Simulation summary

When Co3Si2Ge2 in Cm is calculated with DFT-LDA, the density of states within about 0.4 eV of the Fermi energy is 0.783 states/eV per atom. When Si substituting for Al in tetragonal HfRhPtAl in I-4m2, tetragonal (1 out of 8) is calculated with DFT (r2SCAN), the density of states within about 0.4 eV of the Fermi energy is 0.434 states/eV per atom. We ran r2SCAN+rVV10 on the neutral C vacancy (site 1 of 3) in trigonal TiTa3Nb2C3 in P3m1, trigonal (simulation box of 36 atoms) and found that its density of states within about 0.4 eV of the Fermi energy is 0.563 states/eV per atom. When monoclinic Y4CNSe2 in P2/m, monoclinic is calculated with r2SCAN+SOC, the density of states within about 0.4 eV of the Fermi energy is 0.247 states/eV per atom. When C substituting for N in rhombohedral ZrNb2N3 in R32, rhombohedral (16.7% C substitution) is calculated with MS2, the density of states within about 0.4 eV of the Fermi energy is 0.367 states/eV per atom. When Sb substituting for S in trigonal Nb2W2STe7 in P3m1, trigonal (1 out of 4) is calculated with rVV10, the density of states within about 0.4 eV of the Fermi energy is 0.564 states/eV per atom. When orthorhombic Ni2SnSb in Pbcm, orthorhombic is calculated with hybrid DFT (HSE06), the density of states within about 0.4 eV of the Fermi energy is 0.376 states/eV per atom. We ran DFT (r2SCAN) on PuNi2Si2 in I4/mmm and found that its density of states within about 0.4 eV of the Fermi energy is 1.026 states/eV per atom, its spin polarisation near the Fermi level is -0.22 % and its maximum atom-resolved spin moment is 4.780 μB. We ran DFT-LDA on orthorhombic Cu2GeSe3 in Imm2, orthorhombic and found that its density of states within about 0.4 eV of the Fermi energy is 0.201 states/eV per atom. When a neutral H interstitial in triclinic AuSb2F12 in P-1, triclinic (simulation box of 30 atoms) is calculated with HSE06+D3(BJ) (remark: doubtful: the average over energy may be far from the value at the Fermi level itself, and can even change the other way), the density of states within about 0.4 eV of the Fermi energy is 0.171 states/eV per atom. We ran hybrid DFT (HSE06) on orthorhombic Mo2C and found that its density of states within about 0.4 eV of the Fermi energy is 0.448 states/eV per atom. We ran r2SCAN+rVV10 on Y3RhPd2InSn2 in Cm and found that its density of states within about 0.4 eV of the Fermi energy is 0.486 states/eV per atom. When neutral antisite Pt on the Sb sublattice in triclinic SrPt5Sb in P-1, triclinic (simulation box of 42 atoms) is calculated with DFT (r2SCAN), the density of states within about 0.4 eV of the Fermi energy is 0.702 states/eV per atom. When tetragonal Co2PtNi2Al5 in P4mm, tetragonal is calculated with DFT (r2SCAN), the density of states within about 0.4 eV of the Fermi energy is 0.451 states/eV per atom. We ran DFT (r2SCAN) on Zn substituting for Mg (13-fold site) in monoclinic Mg4CuIn in C2/c, monoclinic (1 out of 16) and found that its density of states within about 0.4 eV of the Fermi energy is 0.343 states/eV per atom. We ran DFT (r2SCAN) on the neutral Y vacancy (next to 3 As, 2 P and 1 S) in rhombohedral Y8As4P3S in R-3m, rhombohedral (simulation box of 32 atoms) and found that its density of states within about 0.4 eV of the Fermi energy is 0.201 states/eV per atom. We ran DFT (r2SCAN) on triclinic La3PtSi3 in P-1, triclinic and found that its density of states within about 0.4 eV of the Fermi energy is 0.633 states/eV per atom. When I substituting for S (site 1 of 2) in Sn4AsSeS2 in P2/m (1 in 8) is calculated with DFT (r2SCAN), the density of states within about 0.4 eV of the Fermi energy is 0.290 states/eV per atom. We ran DFT (PBEsol) on the neutral Au self-interstitial in tetragonal BaMg2Au2 in I4/mmm, tetragonal (simulation box of 25 atoms) and found that its density of states within about 0.4 eV of the Fermi energy is 0.508 states/eV per atom. We ran HISS on the neutral Nb vacancy (next to 4 C) in trigonal AlNbCN in P3m1, trigonal (simulation box of 36 atoms) and found that its density of states within about 0.4 eV of the Fermi energy is 0.228 states/eV per atom. We ran DFT-LDA on neutral antisite Mg on the Y sublattice in hexagonal Mg3YZn3 in P6_3/m, hexagonal (simulation box of 28 atoms) and found that its density of states within about 0.4 eV of the Fermi energy is 0.403 states/eV per atom. We ran WC on a neutral Ge vacancy in Hf4AuGeN2 in P-6m2 (32-atom cell) and found that its density of states within about 0.4 eV of the Fermi energy is 0.439 states/eV per atom. We ran DFT (r2SCAN) on trigonal Mo3IrPtAl3 in P3, trigonal and found that its density of states within about 0.4 eV of the Fermi energy is 0.726 states/eV per atom. We ran DFT (r2SCAN) on Fe substituting for Ir in SrIr2O6 in P-31m (1 in 6) (remark: doubtful) and found that its density of states within about 0.4 eV of the Fermi energy is 0.433 states/eV per atom, its spin polarisation near the Fermi level is -18.97 % and its maximum atom-resolved spin moment is 1.964 μB.